Relaxed structures from a DFT study of the C11b MoSi2(110) / 7 atomic planes of N-terminated rock-salt TaN(111) / C11b MoSi2(110) junction

They can include metastable forms and reference structures, such as a clean host or a free molecule. Learned potentials proposed many of the starting structures, and made any amorphous part.

The stack (30 Mo, 28 N, 60 Si and 21 Ta atoms), relaxed in r2SCAN under constraints:
139
Lattice="7.9539 0 0 -3.977 6.9025 0 0 0 43" pbc="T T F"
Si -0.418 1.15 5.343
Mo 2.254 1.15 5.343
Si 4.926 1.15 5.343
Mo -1.723 3.451 5.343
Si 0.949 3.451 5.343
Si 3.559 3.451 5.343
Si -3.028 5.752 5.343
Si -0.418 5.752 5.343
Mo 2.254 5.752 5.343
Si 0.949 1.15 7.594
Si 3.559 1.15 7.594
Mo 6.231 1.15 7.594
Si -0.418 3.451 7.594
Mo 2.254 3.451 7.594
Si 4.926 3.451 7.594
Mo -1.723 5.752 7.594
Si 0.949 5.752 7.594
Si 3.559 5.752 7.594
Mo 2.251 1.157 9.838
Si 0.942 3.449 9.839
Mo -1.721 3.452 9.827
Si 3.566 3.45 9.842
Mo 2.26 5.746 9.834
Si -3.039 5.756 9.837
Si -0.411 1.151 9.868
Si 4.934 1.151 9.864
Si -0.426 5.752 9.853
Mo -1.726 5.739 12.047
Si 0.957 5.77 12.043
Si 3.559 1.153 12.099
Mo 6.229 1.167 12.091
Si -0.421 3.416 12.11
Mo 2.25 3.438 12.086
Si 4.962 3.465 12.078
Si 3.569 5.781 12.14
Si 0.956 1.118 12.173
Si -0.404 5.781 14.126
Si 3.61 3.51 14.173
Mo 2.143 5.81 14.247
Mo 2.33 1.125 14.328
Mo -1.617 3.48 14.349
Si 0.964 3.452 14.29
Si 4.926 1.23 14.387
Si -0.272 1.041 14.631
Si -3.181 5.606 14.687
N 2.075 2.922 15.802
N 5.212 2.109 16.018
N 2.832 0.161 16.397
N -0.086 1.181 16.444
N -0.692 4.171 16.402
N 4.57 5.245 16.448
N 1.783 6.173 16.415
Ta 1.264 4.41 17.068
Ta 3.889 3.332 17.35
Ta 1.792 1.614 17.363
Ta -1.275 2.549 17.43
Ta 4.509 0.631 17.47
Ta -1.758 5.484 17.666
Ta 3.423 6.442 17.693
N 0.503 2.852 18.681
N 2.773 4.755 18.714
N 0.034 5.786 18.708
N 1.15 0.08 18.778
N 5.558 3.709 18.838
N 6.141 0.943 18.886
N 3.414 1.86 18.925
Ta 2.116 3.302 20.038
Ta -0.519 4.164 20.038
Ta 4.695 5.196 20.069
Ta 1.572 6.024 20.066
Ta 2.618 0.322 20.209
Ta -0.12 0.958 20.188
Ta 5.062 2.219 20.482
N 4.453 0.5 21.272
N 1.545 1.619 21.288
N -1.097 2.515 21.283
N 3.866 3.555 21.288
N -1.627 5.509 21.315
N 3.325 6.305 21.288
N 1.071 4.468 21.493
Ta 0.502 2.73 22.806
Ta 3.085 4.865 22.817
Ta -0.165 5.896 22.771
N 1.689 6.036 23.62
N -0.571 4.168 23.749
N 2.208 3.265 23.751
N 5.123 2.247 23.921
N 4.598 5.318 23.928
N 3.073 0.314 23.996
N -0.026 1.269 24.01
Ta 6.108 0.752 24.556
Ta -2.208 3.932 24.79
Ta 1.335 0.056 24.933
Ta 3.313 2.18 24.927
Si 4.228 3.402 27.05
Si 2.878 0.832 27.129
Mo 5.557 0.941 27.208
Si 0.234 0.978 27.169
Si -1.057 3.276 27.168
Mo 1.583 3.287 27.207
Si 0.294 5.556 27.175
Si 2.856 5.59 27.193
Mo -2.384 5.558 27.295
Mo 1.589 0.976 29.406
Si 4.237 0.969 29.391
Si 6.872 0.967 29.395
Si 0.282 3.265 29.391
Si 2.892 3.269 29.354
Mo 5.554 3.253 29.391
Si -1.054 5.552 29.424
Si 4.226 5.575 29.417
Mo 1.585 5.571 29.455
Si -1.092 3.263 31.642
Si 4.241 3.263 31.649
Si 0.268 0.965 31.654
Si 2.891 0.967 31.652
Mo 5.552 0.971 31.674
Mo 1.577 3.261 31.664
Mo -2.4 5.566 31.667
Si 0.27 5.57 31.664
Si 2.888 5.567 31.663
Mo 1.578 0.965 33.908
Si 4.25 0.965 33.908
Si 6.86 0.965 33.908
Si 0.273 3.266 33.908
Si 2.883 3.266 33.908
Mo 5.555 3.266 33.908
Si -1.094 5.567 33.908
Mo 1.578 5.567 33.908
Si 4.25 5.567 33.908
Si 0.273 0.965 36.16
Si 2.883 0.965 36.16
Mo 5.555 0.965 36.16
Si -1.094 3.266 36.16
Mo 1.578 3.266 36.16
Si 4.25 3.266 36.16
Mo -2.399 5.567 36.16
Si 0.273 5.567 36.16
Si 2.883 5.567 36.16

The stack (30 Mo, 28 N, 60 Si and 21 Ta atoms), relaxed in r2SCAN under constraints:
139
Lattice="7.9539 0 0 -3.977 6.9025 0 0 0 43" pbc="T T F"
Si -0.418 1.15 5.343
Mo 2.254 1.15 5.343
Si 4.926 1.15 5.343
Mo -1.723 3.451 5.343
Si 0.949 3.451 5.343
Si 3.559 3.451 5.343
Si -3.028 5.752 5.343
Si -0.418 5.752 5.343
Mo 2.254 5.752 5.343
Si 0.949 1.15 7.594
Si 3.559 1.15 7.594
Mo 6.231 1.15 7.594
Si -0.418 3.451 7.594
Mo 2.254 3.451 7.594
Si 4.926 3.451 7.594
Mo -1.723 5.752 7.594
Si 0.949 5.752 7.594
Si 3.559 5.752 7.594
Mo 2.252 1.146 9.824
Mo -1.725 3.455 9.826
Mo 2.255 5.75 9.817
Si -0.411 1.147 9.851
Si 4.922 1.149 9.854
Si 0.943 3.451 9.855
Si 3.566 3.454 9.851
Si -3.033 5.751 9.859
Si -0.418 5.75 9.859
Mo 6.225 1.147 12.055
Si 0.939 1.154 12.113
Si 3.575 1.159 12.105
Si -0.404 3.439 12.117
Si 4.906 3.441 12.119
Mo 2.252 3.451 12.058
Mo -1.722 5.75 12.103
Si 0.928 5.753 12.082
Si 3.587 5.75 12.12
Mo 2.282 5.759 14.226
Mo 2.244 1.184 14.266
Mo -1.74 3.412 14.272
Si 0.978 3.514 14.335
Si 4.932 1.13 14.351
Si -0.404 1.153 14.361
Si 3.536 3.434 14.385
Si -0.393 5.761 14.375
Si -3.046 5.718 14.466
Ta -1.685 5.547 16.73
Ta 1.58 1.75 16.797
Ta 6.307 2.47 16.79
Ta 2.924 6.102 16.762
N -0.308 1.043 16.938
N -0.738 3.985 17.535
N 4.457 5.072 17.533
N 2.508 0.352 17.668
N 2.091 3.352 17.789
N 1.295 6.15 17.802
N 4.72 2.145 17.862
Ta 3.864 3.646 18.701
Ta 0.765 4.49 18.894
Ta 4.148 0.443 19.017
N -0.611 5.685 19.988
N 3.075 1.873 20.235
N 0.172 2.763 20.184
N 2.457 4.699 20.215
N 5.715 0.869 20.326
N 5.149 3.732 20.419
N -3.301 6.66 20.39
Ta -0.44 1.13 21.151
Ta -0.968 4.166 21.303
Ta 2.508 0.11 21.414
Ta 1.885 2.978 21.403
Ta 1.194 5.958 21.358
Ta 4.148 5.159 21.559
Ta 4.677 2.123 21.707
N 1.17 1.485 22.528
N -2.083 5.351 22.635
N 6.487 2.303 22.685
N 3.455 3.455 22.655
N 0.698 4.328 22.675
N 2.893 6.309 22.718
N 4.049 0.372 22.799
Ta 5.69 0.735 24.039
Ta 0.137 2.502 24.063
Ta 2.566 4.656 24.222
Ta -0.651 5.773 24.174
N 1.226 5.877 24.947
N -0.946 3.978 25.025
N -0.481 1.025 25.137
N 1.808 3.022 25.101
N 4.131 4.931 25.322
N 2.383 0.072 25.351
N 4.707 1.934 25.356
Ta 5.455 3.586 26.109
Ta 2.908 1.847 26.187
Ta -3.355 6.65 26.201
Si 3.665 3.177 28.341
Si 2.275 0.59 28.393
Si -0.357 0.743 28.454
Mo 4.958 0.704 28.491
Si -1.617 3.039 28.49
Mo 1.008 3.053 28.482
Si -0.29 5.318 28.474
Si 2.265 5.355 28.48
Mo -2.974 5.324 28.606
Si 3.664 0.733 30.64
Si 2.308 3.025 30.628
Mo 1.001 0.742 30.676
Si 6.265 0.725 30.66
Si -0.295 3.027 30.672
Mo 4.961 3.012 30.677
Si -1.645 5.318 30.706
Mo 0.995 5.329 30.743
Si 3.632 5.339 30.701
Si -0.317 0.728 32.928
Si 2.309 0.728 32.926
Mo 4.97 0.733 32.945
Si -1.674 3.027 32.925
Mo 0.996 3.022 32.946
Si 3.656 3.028 32.926
Mo -2.983 5.33 32.947
Si -0.317 5.332 32.945
Si 2.305 5.327 32.942
Mo 0.995 0.728 35.185
Si 3.667 0.728 35.185
Si 6.277 0.728 35.185
Si -0.311 3.029 35.185
Si 2.3 3.029 35.185
Mo 4.971 3.029 35.185
Si -1.677 5.33 35.185
Mo 0.994 5.33 35.185
Si 3.667 5.33 35.185
Si -0.31 0.728 37.437
Si 2.3 0.728 37.437
Mo 4.972 0.728 37.437
Si -1.677 3.029 37.437
Mo 0.994 3.029 37.437
Si 3.667 3.029 37.437
Mo -2.982 5.33 37.437
Si -0.311 5.33 37.437
Si 2.3 5.33 37.437

The stack (30 Mo, 28 N, 60 Si and 21 Ta atoms), relaxed in r2SCAN under constraints:
139
Lattice="7.9539 0 0 -3.977 6.9025 0 0 0 43" pbc="T T F"
Si -0.418 1.15 5.343
Mo 2.254 1.15 5.343
Si 4.926 1.15 5.343
Mo -1.723 3.451 5.343
Si 0.949 3.451 5.343
Si 3.559 3.451 5.343
Si -3.028 5.752 5.343
Si -0.418 5.752 5.343
Mo 2.254 5.752 5.343
Si 0.949 1.15 7.594
Si 3.559 1.15 7.594
Mo 6.231 1.15 7.594
Si -0.418 3.451 7.594
Mo 2.254 3.451 7.594
Si 4.926 3.451 7.594
Mo -1.723 5.752 7.594
Si 0.949 5.752 7.594
Si 3.559 5.752 7.594
Mo 2.253 1.146 9.827
Mo -1.724 3.455 9.828
Mo 2.256 5.751 9.819
Si -0.412 1.147 9.85
Si 4.922 1.15 9.853
Si 0.944 3.452 9.854
Si 3.566 3.454 9.851
Si -3.033 5.752 9.858
Si -0.418 5.75 9.858
Mo 6.225 1.147 12.058
Si 0.94 1.155 12.111
Si 3.576 1.159 12.103
Si -0.403 3.44 12.116
Si 4.907 3.441 12.118
Mo 2.252 3.453 12.062
Mo -1.721 5.75 12.106
Si 0.928 5.754 12.081
Si 3.586 5.751 12.119
Mo 2.278 5.762 14.232
Si -0.403 1.153 14.348
Mo 2.241 1.184 14.269
Mo -1.736 3.412 14.277
Si 0.977 3.513 14.34
Si 4.93 1.135 14.353
Si 3.536 3.435 14.38
Si -0.388 5.763 14.374
Si -3.046 5.717 14.46
Ta -1.67 5.538 16.715
Ta 1.568 1.731 16.791
Ta 6.305 2.473 16.79
Ta 2.889 6.112 16.765
N -0.319 1.041 16.954
N 4.439 5.077 17.494
N -0.757 3.979 17.571
N 2.5 0.334 17.662
N 4.698 2.143 17.841
N 2.062 3.338 17.803
N 1.274 6.127 17.842
Ta 3.862 3.664 18.655
Ta 0.772 4.455 18.937
Ta 4.133 0.474 19.026
N -0.58 5.716 19.99
N 3.02 1.824 20.239
N 2.419 4.685 20.204
N 5.722 0.87 20.311
N 0.144 2.843 20.336
N 5.159 3.816 20.351
N -3.355 6.763 20.5
Ta -0.565 1.194 21.25
Ta 2.402 0.076 21.358
Ta -1.025 4.261 21.365
Ta 1.931 2.984 21.507
Ta 3.955 5.068 21.508
Ta 1.17 6.025 21.451
Ta 4.602 2.253 21.657
N 4.056 0.454 22.78
N 1.207 1.413 22.787
N 6.423 2.472 22.773
N 0.668 4.389 22.769
N -2.136 5.454 22.817
N 2.931 6.51 22.82
N 3.336 3.654 22.89
Ta 2.991 1.897 23.989
Ta 5.13 3.747 24.012
Ta 5.703 0.737 24.234
Ta 0.073 2.896 24.176
Ta -0.325 5.772 24.227
Ta -3.221 6.759 24.249
Ta 2.205 4.878 24.289
N -0.424 1.157 25.222
N 4.614 2.146 25.245
N 1.766 3.122 25.202
N 4.141 5.125 25.182
N 2.393 0.341 25.279
N -1.2 3.988 25.265
N 1.406 6.233 25.723
Si -1.535 3.476 27.047
Si 2.349 0.867 27.083
Si -0.276 1.087 27.087
Mo 5.021 1.097 27.262
Si 2.314 5.645 27.299
Mo 1.154 3.274 27.38
Mo -3.057 5.579 27.414
Si 3.704 3.288 27.523
Si -0.381 5.589 27.524
Si 3.712 1.032 29.519
Si 6.325 1.062 29.477
Si -0.271 3.302 29.515
Mo 1.039 1.025 29.583
Si 2.33 3.307 29.595
Mo 5.019 3.325 29.62
Si -1.68 5.622 29.602
Mo 1.04 5.65 29.565
Si 3.69 5.654 29.568
Si -0.269 1.027 31.778
Si 2.342 1.029 31.793
Mo 5.016 1.017 31.82
Si -1.62 3.321 31.819
Mo 1.035 3.341 31.825
Si 3.714 3.325 31.801
Mo -2.941 5.625 31.838
Si -0.271 5.633 31.809
Si 2.347 5.633 31.819
Mo 1.039 1.027 34.063
Si 3.711 1.027 34.063
Si 6.321 1.027 34.063
Si -0.266 3.328 34.063
Si 2.344 3.328 34.063
Mo 5.016 3.328 34.063
Si -1.633 5.629 34.063
Mo 1.039 5.629 34.063
Si 3.711 5.629 34.063
Si -0.266 1.027 36.315
Si 2.344 1.027 36.315
Mo 5.016 1.027 36.315
Si -1.633 3.328 36.315
Mo 1.039 3.328 36.315
Si 3.711 3.328 36.315
Mo -2.938 5.629 36.315
Si -0.266 5.629 36.315
Si 2.344 5.629 36.315

The stack (30 Mo, 28 N, 60 Si and 21 Ta atoms), relaxed in r2SCAN under constraints:
139
Lattice="7.9539 0 0 -3.977 6.9025 0 0 0 43" pbc="T T F"
Si -0.418 1.15 5.343
Mo 2.254 1.15 5.343
Si 4.926 1.15 5.343
Mo -1.723 3.451 5.343
Si 0.949 3.451 5.343
Si 3.559 3.451 5.343
Si -3.028 5.752 5.343
Si -0.418 5.752 5.343
Mo 2.254 5.752 5.343
Si 0.949 1.15 7.594
Si 3.559 1.15 7.594
Mo 6.231 1.15 7.594
Si -0.418 3.451 7.594
Mo 2.254 3.451 7.594
Si 4.926 3.451 7.594
Mo -1.723 5.752 7.594
Si 0.949 5.752 7.594
Si 3.559 5.752 7.594
Si -0.415 1.147 9.848
Mo 2.255 1.143 9.827
Mo -1.723 3.456 9.833
Si 0.945 3.455 9.844
Si 3.564 3.453 9.846
Mo 2.253 5.755 9.826
Si 4.92 1.148 9.852
Si -3.031 5.753 9.859
Si -0.414 5.754 9.861
Mo 6.222 1.142 12.079
Si 0.948 1.153 12.088
Si 3.575 1.157 12.119
Si -0.396 3.436 12.095
Mo 2.252 3.451 12.05
Si 4.907 3.456 12.097
Mo -1.719 5.766 12.123
Si 0.928 5.751 12.109
Si 3.571 5.752 12.117
Mo -1.718 3.423 14.247
Si -0.369 1.157 14.292
Mo 2.265 1.197 14.281
Si 0.988 3.437 14.336
Mo 2.26 5.729 14.268
Si 4.933 1.26 14.371
Si 3.531 3.462 14.356
Si -0.403 5.611 14.424
Si -3.075 5.707 14.439
Ta 4.346 0.004 16.565
Ta 6.319 2.191 16.699
Ta -1.833 5.084 16.791
Ta 3.166 5.969 16.801
Ta 1.66 1.478 16.915
N -0.198 0.909 17.13
N 4.591 1.823 17.608
N 4.374 4.729 17.646
N -1.427 6.854 17.588
N -0.801 3.69 17.729
N 1.485 5.848 17.763
N 2.033 3.054 17.972
Ta 3.844 3.083 18.82
Ta 0.737 4.349 18.901
N 2.458 4.589 20.241
N -0.367 5.536 20.237
N 3.092 1.8 20.345
N 0.246 2.766 20.307
N 5.224 3.663 20.341
N -3.175 6.616 20.365
N 5.853 0.774 20.46
Ta -0.292 1.06 21.197
Ta 2.622 0.062 21.375
Ta -1.09 3.951 21.442
Ta 1.349 5.998 21.404
Ta 4.13 5.092 21.456
Ta 4.774 1.995 21.645
Ta 1.93 3.007 21.558
N 1.247 1.41 22.584
N -1.986 5.335 22.606
N 3.555 3.45 22.683
N 0.77 4.334 22.72
N 3.033 6.284 22.746
N 4.09 0.322 22.804
N 6.559 2.311 22.765
Ta 5.827 0.648 23.962
Ta 0.259 2.447 24.135
Ta -0.528 5.654 24.18
Ta 2.699 4.578 24.266
N 1.33 5.844 24.935
N -0.837 3.924 25.089
N -0.382 0.972 25.174
N 1.911 2.989 25.173
N 4.825 1.865 25.374
N 4.253 4.877 25.352
N -1.479 6.899 25.362
Ta 5.552 3.507 26.142
Ta 3.051 1.745 26.185
Ta -3.238 6.593 26.216
Si 2.387 0.534 28.409
Si 3.769 3.113 28.361
Mo 5.066 0.646 28.503
Si -0.244 0.687 28.477
Si -1.509 2.977 28.515
Mo 1.117 2.996 28.505
Si -0.182 5.259 28.494
Si 2.374 5.296 28.499
Mo -2.868 5.267 28.626
Si 2.417 2.965 30.65
Mo 1.11 0.682 30.696
Si 3.772 0.674 30.657
Si 6.374 0.666 30.679
Si -0.185 2.968 30.693
Mo 5.069 2.951 30.697
Si -1.537 5.259 30.725
Si 3.741 5.278 30.72
Mo 1.103 5.271 30.762
Si -0.208 0.668 32.947
Si 2.418 0.669 32.946
Si -1.564 2.968 32.945
Si 3.765 2.969 32.946
Mo 5.08 0.674 32.965
Mo 1.105 2.964 32.965
Mo -2.873 5.271 32.967
Si -0.208 5.273 32.964
Si 2.415 5.268 32.962
Mo 1.105 0.668 35.205
Si 3.777 0.668 35.205
Si 6.387 0.668 35.205
Si -0.2 2.969 35.205
Si 2.41 2.969 35.205
Mo 5.082 2.969 35.205
Si -1.567 5.27 35.205
Mo 1.105 5.27 35.205
Si 3.777 5.27 35.205
Si -0.2 0.668 37.457
Si 2.41 0.668 37.457
Mo 5.082 0.668 37.457
Si -1.567 2.969 37.457
Mo 1.105 2.969 37.457
Si 3.777 2.969 37.457
Mo -2.872 5.27 37.457
Si -0.2 5.27 37.457
Si 2.41 5.27 37.457

The stack (30 Mo, 28 N, 60 Si and 21 Ta atoms), relaxed in r2SCAN under constraints:
139
Lattice="7.9539 0 0 -3.977 6.9025 0 0 0 43" pbc="T T F"
Si -0.418 1.15 5.343
Mo 2.254 1.15 5.343
Si 4.926 1.15 5.343
Mo -1.723 3.451 5.343
Si 0.949 3.451 5.343
Si 3.559 3.451 5.343
Si -3.028 5.752 5.343
Si -0.418 5.752 5.343
Mo 2.254 5.752 5.343
Si 0.949 1.15 7.594
Si 3.559 1.15 7.594
Mo 6.231 1.15 7.594
Si -0.418 3.451 7.594
Mo 2.254 3.451 7.594
Si 4.926 3.451 7.594
Mo -1.723 5.752 7.594
Si 0.949 5.752 7.594
Si 3.559 5.752 7.594
Mo 2.253 1.146 9.822
Mo -1.724 3.456 9.823
Mo 2.255 5.751 9.816
Si -0.411 1.148 9.852
Si 4.921 1.15 9.856
Si 0.942 3.452 9.856
Si 3.566 3.454 9.852
Si -3.033 5.752 9.86
Si -0.418 5.751 9.86
Si 0.938 1.154 12.116
Si 3.576 1.16 12.108
Mo 6.226 1.151 12.052
Si -0.405 3.441 12.122
Si 4.906 3.444 12.123
Mo 2.251 3.451 12.054
Mo -1.722 5.75 12.1
Si 0.927 5.754 12.083
Si 3.588 5.752 12.119
Mo 2.281 5.761 14.216
Mo 2.248 1.182 14.261
Mo -1.739 3.416 14.276
Si 0.983 3.513 14.339
Si 4.936 1.133 14.353
Si -0.407 1.156 14.377
Si 3.534 3.436 14.392
Si -0.393 5.763 14.381
Si -3.046 5.722 14.46
Ta -1.691 5.535 16.742
Ta 1.6 1.731 16.813
Ta 6.319 2.485 16.815
Ta 2.93 6.119 16.755
N -0.296 1.056 16.934
N 4.438 5.067 17.53
N -0.747 4.001 17.567
N 2.527 0.33 17.674
N 2.091 3.312 17.807
N 1.314 6.132 17.784
N 4.727 2.151 17.865
Ta 3.841 3.644 18.709
Ta 4.211 0.439 19.002
Ta 0.788 4.478 18.976
N -0.582 5.703 20.004
N 0.219 2.793 20.234
N 2.499 4.709 20.201
N 5.755 0.917 20.29
N 3.091 1.873 20.306
N 5.183 3.747 20.411
N -3.287 6.679 20.382
Ta 2.486 0.12 21.343
Ta -0.441 1.165 21.277
Ta -0.938 4.196 21.339
Ta 1.243 6.03 21.327
Ta 4.079 5.199 21.473
Ta 1.811 2.98 21.572
Ta 4.701 2.222 21.675
N 1.249 1.426 22.445
N 6.409 2.299 22.646
N -2.034 5.429 22.641
N 4.126 0.427 22.683
N 3.49 3.518 22.672
N 0.737 4.43 22.656
N 2.946 6.395 22.713
Ta -0.623 5.763 24.113
Ta 5.919 0.898 24.194
Ta 2.505 4.696 24.158
N 1.266 6.057 24.874
N 4.641 2.04 25.199
N 1.88 3.153 25.24
N -1.026 4.127 25.245
N 4.111 5.14 25.211
N 2.535 0.07 25.346
N -0.539 1.076 25.441
Ta 0.158 2.811 26.072
Ta 5.185 3.737 26.07
Ta 2.931 1.827 26.278
Ta -3.184 6.738 26.273
Si -1.57 3.006 28.42
Si 3.723 3.103 28.431
Si 2.376 0.524 28.486
Si -0.307 0.638 28.607
Mo 5.033 0.619 28.596
Mo 1.055 2.958 28.608
Si -0.222 5.241 28.559
Si 2.324 5.264 28.585
Mo -2.925 5.272 28.669
Si 3.721 0.653 30.735
Mo 1.06 0.666 30.777
Si 6.316 0.654 30.772
Mo 5.019 2.937 30.758
Si -0.271 2.952 30.754
Si 2.383 2.95 30.768
Si -1.594 5.249 30.791
Mo 1.047 5.254 30.836
Si 3.697 5.266 30.79
Si -0.255 0.658 33.021
Si 2.367 0.657 33.024
Mo 5.031 0.661 33.042
Mo 1.055 2.95 33.046
Si -1.615 2.955 33.019
Si 3.722 2.955 33.014
Mo -2.923 5.254 33.043
Si -0.26 5.252 33.037
Si 2.364 5.251 33.035
Mo 1.054 0.654 35.28
Si 3.726 0.654 35.28
Si 6.336 0.654 35.28
Si -0.251 2.955 35.28
Si 2.359 2.955 35.28
Mo 5.031 2.955 35.28
Si -1.618 5.256 35.28
Mo 1.054 5.256 35.28
Si 3.726 5.256 35.28
Si -0.251 0.654 37.532
Si 2.359 0.654 37.532
Mo 5.031 0.654 37.532
Si -1.618 2.955 37.532
Mo 1.054 2.955 37.532
Si 3.726 2.955 37.532
Mo -2.923 5.256 37.532
Si -0.251 5.256 37.532
Si 2.359 5.256 37.532

One of the parted halves (15 Mo, 28 N, 30 Si and 21 Ta atoms), relaxed in r2SCAN with the first 18 atoms held:
94
Lattice="7.9539 0 0 -3.977 6.9025 0 0 0 43" pbc="T T F"
Mo 0.995 0.728 35.185
Si 3.667 0.728 35.185
Si 6.277 0.728 35.185
Si -0.311 3.029 35.185
Si 2.3 3.029 35.185
Mo 4.971 3.029 35.185
Si -1.677 5.33 35.185
Mo 0.994 5.33 35.185
Si 3.667 5.33 35.185
Si -0.31 0.728 37.437
Si 2.3 0.728 37.437
Mo 4.972 0.728 37.437
Si -1.677 3.029 37.437
Mo 0.994 3.029 37.437
Si 3.667 3.029 37.437
Mo -2.982 5.33 37.437
Si -0.311 5.33 37.437
Si 2.3 5.33 37.437
N -0.172 1.077 16.602
Ta -1.375 2.514 17.094
Ta 3.217 6.203 17.131
N -0.882 4.322 17.545
N 4.322 4.714 17.583
N 1.421 5.907 17.763
N 4.912 2.009 17.867
N 1.979 2.904 17.909
N 2.563 0.199 17.976
Ta 0.828 1.269 18.515
Ta 4.382 0.355 18.748
Ta 0.675 4.151 18.671
Ta -2.199 5.467 18.719
Ta 3.6 3.291 18.949
N -0.311 5.562 20.11
N 3.152 1.683 20.18
N 0.266 2.597 20.161
N 5.348 3.797 20.223
N 2.536 4.638 20.161
N -3.052 6.7 20.215
N 5.759 0.674 20.365
Ta -0.468 0.864 21.326
Ta -0.812 3.897 21.429
Ta 1.402 5.762 21.401
Ta 1.977 3.022 21.5
Ta 2.551 0.304 21.583
Ta 4.721 2.204 21.564
Ta 4.368 5.09 21.617
N -1.884 5.366 22.583
N 4.236 0.319 22.729
N 1.29 1.363 22.663
N 6.563 2.271 22.684
N 3.005 6.326 22.742
N 3.707 3.399 22.789
N 0.735 4.307 22.833
Ta 2.573 4.653 23.927
Ta 0.312 2.568 24.038
Ta 5.749 0.781 24.168
Ta -0.592 5.725 24.294
N 1.243 5.99 24.983
N -0.461 1.062 25.131
N -0.938 3.971 25.079
N 1.828 3.075 25.205
N 4.69 1.979 25.337
N 4.122 4.955 25.292
N 2.395 0.079 25.37
Ta 5.403 3.66 26.093
Ta -3.374 6.633 26.147
Ta 2.911 1.857 26.197
Si 2.28 0.586 28.397
Si -0.348 0.745 28.448
Si 3.668 3.172 28.356
Mo 4.965 0.7 28.499
Si -1.621 3.037 28.484
Mo 1.013 3.06 28.483
Si -0.286 5.317 28.477
Si 2.266 5.356 28.487
Mo -2.973 5.325 28.6
Si 3.665 0.732 30.642
Si 2.307 3.025 30.632
Mo 1.001 0.743 30.672
Si 6.269 0.726 30.66
Si -0.296 3.028 30.668
Mo 4.962 3.013 30.673
Si -1.645 5.32 30.701
Mo 0.994 5.328 30.745
Si 3.633 5.338 30.701
Si -0.317 0.728 32.928
Si 2.309 0.728 32.926
Mo 4.971 0.734 32.944
Si -1.673 3.028 32.925
Mo 0.995 3.022 32.945
Si 3.656 3.028 32.926
Mo -2.983 5.33 32.947
Si -0.318 5.331 32.945
Si 2.306 5.328 32.943

One of the parted halves (15 Mo, 28 N, 30 Si and 21 Ta atoms), relaxed in r2SCAN with the first 18 atoms held:
94
Lattice="7.9539 0 0 -3.977 6.9025 0 0 0 43" pbc="T T F"
Mo 0.995 0.728 35.185
Si 3.667 0.728 35.185
Si 6.277 0.728 35.185
Si -0.311 3.029 35.185
Si 2.3 3.029 35.185
Mo 4.971 3.029 35.185
Si -1.677 5.33 35.185
Mo 0.994 5.33 35.185
Si 3.667 5.33 35.185
Si -0.31 0.728 37.437
Si 2.3 0.728 37.437
Mo 4.972 0.728 37.437
Si -1.677 3.029 37.437
Mo 0.994 3.029 37.437
Si 3.667 3.029 37.437
Mo -2.982 5.33 37.437
Si -0.311 5.33 37.437
Si 2.3 5.33 37.437
N 2.383 0.112 17.815
N -0.441 1.04 17.796
N 4.664 2.097 17.784
N 1.832 2.99 17.824
N -0.987 4.041 17.765
N 4.146 5.014 17.808
N 1.217 6.028 17.811
Ta 6.423 2.412 18.589
Ta -2.077 5.348 18.646
Ta 4.108 0.481 18.654
Ta 2.933 6.276 18.711
Ta 3.441 3.415 18.806
Ta 1.24 1.434 18.874
Ta 0.781 4.373 18.982
N -0.036 2.661 20.087
N -3.264 6.646 20.099
N 5.758 0.73 20.174
N 3.089 1.711 20.155
N 5.253 3.686 20.205
N 2.615 4.778 20.168
N -0.55 5.686 20.161
Ta 1.812 3.119 21.31
Ta 1.218 5.828 21.351
Ta -0.456 1.051 21.488
Ta -0.98 3.867 21.529
Ta 2.264 0.244 21.568
Ta 4.676 2.117 21.645
Ta 4.205 5.234 21.584
N 3.507 3.479 22.584
N -1.992 5.357 22.625
N 4.13 0.35 22.663
N 1.306 1.5 22.716
N 2.886 6.297 22.725
N 0.733 4.367 22.785
N 6.291 2.395 22.879
Ta 0.128 2.604 23.936
Ta 5.836 0.741 24.107
Ta 2.574 4.577 24.246
Ta -0.615 5.755 24.215
N 1.253 5.917 24.948
N -0.457 1.046 25.146
N -0.92 4.051 25.127
N 1.799 3.056 25.188
N 2.385 0.093 25.332
N 4.148 4.926 25.314
N 4.71 1.919 25.368
Ta 5.459 3.583 26.125
Ta 2.923 1.837 26.19
Ta -3.345 6.651 26.179
Si 2.278 0.583 28.391
Si -0.351 0.739 28.445
Si 3.665 3.169 28.354
Mo 4.961 0.7 28.489
Si -1.615 3.031 28.498
Mo 1.008 3.056 28.481
Si -0.29 5.314 28.476
Si 2.267 5.353 28.483
Mo -2.975 5.32 28.603
Si 3.664 0.731 30.64
Si 2.308 3.023 30.63
Mo 1.001 0.74 30.673
Si 6.268 0.723 30.658
Si -0.293 3.026 30.673
Mo 4.961 3.01 30.677
Si -1.645 5.316 30.705
Mo 0.995 5.328 30.743
Si 3.634 5.337 30.701
Si -0.317 0.727 32.928
Si 2.309 0.728 32.926
Mo 4.971 0.733 32.944
Si -1.673 3.027 32.926
Mo 0.996 3.021 32.945
Si 3.656 3.027 32.927
Mo -2.982 5.329 32.947
Si -0.317 5.331 32.945
Si 2.306 5.327 32.942

One of the parted halves (15 Mo and 30 Si atoms), relaxed in r2SCAN with the first 18 atoms held:
45
Lattice="7.9539 0 0 -3.977 6.9025 0 0 0 43" pbc="T T F"
Si -0.418 1.15 5.343
Mo 2.254 1.15 5.343
Si 4.926 1.15 5.343
Mo -1.723 3.451 5.343
Si 0.949 3.451 5.343
Si 3.559 3.451 5.343
Si -3.028 5.752 5.343
Si -0.418 5.752 5.343
Mo 2.254 5.752 5.343
Si 0.949 1.15 7.594
Si 3.559 1.15 7.594
Mo 6.231 1.15 7.594
Si -0.418 3.451 7.594
Mo 2.254 3.451 7.594
Si 4.926 3.451 7.594
Mo -1.723 5.752 7.594
Si 0.949 5.752 7.594
Si 3.559 5.752 7.594
Si -0.41 1.15 9.847
Mo 2.254 1.15 9.834
Si 4.917 1.15 9.847
Mo -1.723 3.451 9.834
Si 0.94 3.451 9.847
Si 3.567 3.45 9.847
Si -3.036 5.751 9.847
Si -0.41 5.752 9.847
Mo 2.254 5.751 9.834
Si 0.952 1.149 12.117
Si 3.555 1.149 12.118
Mo 6.231 1.149 12.07
Si -0.422 3.449 12.117
Mo 2.254 3.45 12.07
Si 4.929 3.45 12.117
Mo -1.723 5.751 12.07
Si 0.952 5.75 12.117
Si 3.555 5.751 12.117
Mo 2.253 1.149 14.247
Mo -1.724 3.449 14.246
Mo 2.254 5.749 14.246
Si -0.438 1.148 14.336
Si 4.945 1.148 14.335
Si 0.967 3.45 14.334
Si 3.54 3.449 14.334
Si -3.01 5.75 14.334
Si -0.438 5.75 14.335
